| formula | symmetry | theory | result |
|---|---|---|---|
| monoclinic Co3Cu10Ni | C2, monoclinic | EAM (force field) | Voigt–Reuss–Hill shear modulus 57.89 GPa; polycrystalline Young's modulus (Hill) 151.0 GPa; highest Γ-point phonon frequency of the simulation cell 292.9 1/cm; formation energy referenced to the Immm phases of Co2Cu5 and Ni2Cu5 0.078 meV atom⁻¹; VRH Poisson's ratio 0.304; polycrystalline longitudinal elastic wave velocity vl 4.810 km s⁻¹ |
| monoclinic AsGaIn5PSb4 | Cm, monoclinic | PET-MAD-S 1.6 (machine-learned potential) | Voigt–Reuss–Hill shear modulus 23.62 GPa; polycrystalline Young's modulus (Hill) 60.91 GPa; highest Γ-point phonon frequency of the simulation cell 290.8 1/cm; formation energy referenced to the Cm phases of In5GaAs2Sb4 and In5GaP2Sb4 -0.565 meV atom⁻¹; VRH Poisson's ratio 0.289; empirical-model Hv 3.567 GPa |
| trigonal F6Li2Pb | P-31m, trigonal | GGA-PBEsol | Voigt–Reuss–Hill shear modulus 32.38 GPa; polycrystalline Young's modulus (Hill) 81.52 GPa; elastic stiffness constant C11 90.26 GPa; elastic stiffness constant C12 30.95 GPa; elastic stiffness constant C13 42.27 GPa |
| hexagonal Rh2SnY | P63/mmc, hexagonal | PET-OMAD-S (machine-learned potential) | Voigt–Reuss–Hill shear modulus 45.00 GPa; polycrystalline Young's modulus (Hill) 120.8 GPa; elastic stiffness constant C11 209.6 GPa; elastic stiffness constant C12 114.9 GPa; elastic stiffness constant C13 89.78 GPa; elastic stiffness constant C33 158.0 GPa |
| orthorhombic Co2Cu5 | Immm, orthorhombic | MEAM (force field) | Voigt–Reuss–Hill shear modulus 58.71 GPa; polycrystalline Young's modulus (Hill) 156.7 GPa; VRH Poisson's ratio 0.335; polycrystalline longitudinal elastic wave velocity vl 5.190 km s⁻¹; isotropic aggregate VS 2.586 km s⁻¹; θD^el 379.8 K |
| monoclinic ordered LiBa0.5Sr0.25Ca0.25Bi | C2/m, monoclinic | LC-ωPBE | Voigt–Reuss–Hill shear modulus 26.67 GPa; polycrystalline Young's modulus (Hill) 63.63 GPa; highest Γ-point phonon frequency of the simulation cell 381.9 1/cm; formation energy referenced to the P-3m1 phases of Li2BaSrBi2 and Li2BaCaBi2 6.678 meV atom⁻¹; VRH Poisson's ratio 0.193; polycrystalline longitudinal elastic wave velocity vl 3.438 km s⁻¹ |
| orthorhombic CuPd4 | Fmmm, orthorhombic | MACE-MPA-0 (machine-learned potential) | Voigt–Reuss–Hill shear modulus 48.76 GPa; polycrystalline Young's modulus (Hill) 131.0 GPa; elastic stiffness constant C11 221.1 GPa; elastic stiffness constant C12 72.02 GPa; elastic stiffness constant C13 125.5 GPa; elastic stiffness constant C33 167.8 GPa |
| rhombohedral ordered Na0.75Li0.25AuBr2 | R-3m, rhombohedral | PET-OMat-S (machine-learned potential) | Voigt–Reuss–Hill shear modulus 2.74 GPa; polycrystalline Young's modulus (Hill) 7.66 GPa; elastic stiffness constant C11 12.05 GPa; elastic stiffness constant C12 6.41 GPa; elastic stiffness constant C13 12.32 GPa; elastic stiffness constant C33 54.38 GPa |
| triclinic Mo6Nb2Ti | P-1, triclinic | SevenNet-l3i5 (machine-learned potential) | Voigt–Reuss–Hill shear modulus 40.44 GPa; polycrystalline Young's modulus (Hill) 114.3 GPa; VRH Poisson's ratio 0.413; polycrystalline longitudinal elastic wave velocity vl 5.452 km s⁻¹; isotropic aggregate VS 2.101 km s⁻¹; θD^el 279.8 K |
| rhombohedral O7SSn4 | R3, rhombohedral | SevenNet-0 (machine-learned potential) | Voigt–Reuss–Hill shear modulus 22.70 GPa; polycrystalline Young's modulus (Hill) 64.82 GPa; highest Γ-point phonon frequency of the simulation cell 574.6 1/cm; formation energy referenced to the Pa-3 phases of SnO2 and SnS2 122.4 meV atom⁻¹; VRH Poisson's ratio 0.428; polycrystalline longitudinal elastic wave velocity vl 5.132 km s⁻¹ |
| MnFe11Pt4Pd2Ni2 | I4mm | PET-OMat-S (machine-learned potential) | Voigt–Reuss–Hill shear modulus 65.78 GPa; polycrystalline Young's modulus (Hill) 172.8 GPa; highest Γ-point phonon frequency of the simulation cell 297.6 1/cm; formation energy referenced to the P4mm phases of Fe6Pt2PdNi and Mn6Pt2PdNi 9.447 meV atom⁻¹; VRH Poisson's ratio 0.313; polycrystalline longitudinal elastic wave velocity vl 4.621 km s⁻¹ |
| orthorhombic ordered Zn0.5Mg0.5S0.75Se0.25 | Pmm2, orthorhombic | r²SCAN | Voigt–Reuss–Hill shear modulus 25.53 GPa; polycrystalline Young's modulus (Hill) 67.78 GPa; VRH Poisson's ratio 0.327; polycrystalline longitudinal elastic wave velocity vl 5.432 km s⁻¹; isotropic aggregate VS 2.753 km s⁻¹; θD^el 328.6 K |
| orthorhombic Co7Fe2Si3 | Immm, orthorhombic | SevenNet-0 (machine-learned potential) | Voigt–Reuss–Hill shear modulus 49.56 GPa; polycrystalline Young's modulus (Hill) 137.1 GPa; highest Γ-point phonon frequency of the simulation cell 354.8 1/cm; formation energy referenced to the Fm-3m phases of Fe3Si and Co3Si -35.69 meV atom⁻¹; VRH Poisson's ratio 0.383; polycrystalline longitudinal elastic wave velocity vl 5.836 km s⁻¹ |
| MgOsO4 | Cmmm | GGA-PBEsol | Voigt–Reuss–Hill shear modulus 77.77 GPa; polycrystalline Young's modulus (Hill) 200.9 GPa; VRH Poisson's ratio 0.292; polycrystalline longitudinal elastic wave velocity vl 6.099 km s⁻¹; isotropic aggregate VS 3.307 km s⁻¹; θD^el 496.4 K |
| tetragonal AlPd2Pt | I4/mcm, tetragonal | PET-OMAD-S (machine-learned potential) | Voigt–Reuss–Hill shear modulus 50.59 GPa; polycrystalline Young's modulus (Hill) 139.5 GPa; elastic stiffness constant C11 305.5 GPa; elastic stiffness constant C12 104.0 GPa; elastic stiffness constant C13 165.7 GPa; elastic stiffness constant C33 235.9 GPa |
| tetragonal LaZr8 | I4/mmm, tetragonal | PET-OMAD-S (machine-learned potential) | Voigt–Reuss–Hill shear modulus 12.44 GPa; polycrystalline Young's modulus (Hill) 35.34 GPa; elastic stiffness constant C11 96.90 GPa; elastic stiffness constant C12 53.74 GPa; elastic stiffness constant C13 71.83 GPa; elastic stiffness constant C33 75.16 GPa |
| monoclinic KRhSe2 | C2/m, monoclinic | r²SCAN | Voigt–Reuss–Hill shear modulus 32.94 GPa; polycrystalline Young's modulus (Hill) 83.43 GPa; elastic stiffness constant C11 117.5 GPa; elastic stiffness constant C12 41.99 GPa; elastic stiffness constant C13 33.34 GPa; elastic stiffness constant C33 89.50 GPa |
| monoclinic ordered In0.5Ga0.5Se0.875Te0.125 | Pm, monoclinic | SevenNet-0+D3(BJ) (machine-learned potential) | Voigt–Reuss–Hill shear modulus 13.02 GPa; polycrystalline Young's modulus (Hill) 34.26 GPa; VRH Poisson's ratio 0.316 |
| monoclinic Cu2In2S3Se2Zn | Cm, monoclinic | MACE-MPA-0 (machine-learned potential) | Voigt–Reuss–Hill shear modulus 22.37 GPa; polycrystalline Young's modulus (Hill) 59.67 GPa; highest Γ-point phonon frequency of the simulation cell 304.4 1/cm; formation energy referenced to the Cm phases of Cu2ZnIn2Se5 and Cu2ZnIn2S5 6.142 meV atom⁻¹; VRH Poisson's ratio 0.334; polycrystalline longitudinal elastic wave velocity vl 4.276 km s⁻¹ |
| MgAlGaSnAs4 | I-4 | SevenNet-l3i5+D3(BJ) (machine-learned potential) | Voigt–Reuss–Hill shear modulus 18.61 GPa; polycrystalline Young's modulus (Hill) 50.52 GPa; highest Γ-point phonon frequency of the simulation cell 323.5 1/cm; formation energy referenced to the I-42m phases of MgGa2SnAs4 and MgAl2SnAs4 -1.740 meV atom⁻¹; VRH Poisson's ratio 0.358; polycrystalline longitudinal elastic wave velocity vl 4.344 km s⁻¹ |
| orthorhombic HfS4Sn | Imma, orthorhombic | PET-MAD-S 1.6+D3(BJ) (machine-learned potential) | Voigt–Reuss–Hill shear modulus 28.81 GPa; polycrystalline Young's modulus (Hill) 71.47 GPa; highest Γ-point phonon frequency of the simulation cell 338.1 1/cm; VRH Poisson's ratio 0.240; polycrystalline longitudinal elastic wave velocity vl 4.048 km s⁻¹; isotropic aggregate VS 2.366 km s⁻¹ |
| monoclinic AlGa2Li3S6 | Cm, monoclinic | SevenNet-l3i5 (machine-learned potential) | Voigt–Reuss–Hill shear modulus 12.17 GPa; polycrystalline Young's modulus (Hill) 34.07 GPa; highest Γ-point phonon frequency of the simulation cell 440.7 1/cm; formation energy referenced to the R3m phases of LiAlS2 and LiGaS2 -2.872 meV atom⁻¹; VRH Poisson's ratio 0.400; polycrystalline longitudinal elastic wave velocity vl 5.021 km s⁻¹ |
| monoclinic F4O2OsRb2 | C2/m, monoclinic | SevenNet-0 (machine-learned potential) | Voigt–Reuss–Hill shear modulus 10.34 GPa; polycrystalline Young's modulus (Hill) 27.01 GPa; highest Γ-point phonon frequency of the simulation cell 903.1 1/cm; VRH Poisson's ratio 0.307; polycrystalline longitudinal elastic wave velocity vl 2.710 km s⁻¹; isotropic aggregate VS 1.431 km s⁻¹ |
| tetragonal CdSe5Sn4 | I4/m, tetragonal | GGA-PBEsol | Voigt–Reuss–Hill shear modulus 25.42 GPa; polycrystalline Young's modulus (Hill) 66.12 GPa; elastic stiffness constant C11 113.1 GPa; elastic stiffness constant C12 40.05 GPa; elastic stiffness constant C13 14.79 GPa; elastic stiffness constant C33 131.4 GPa |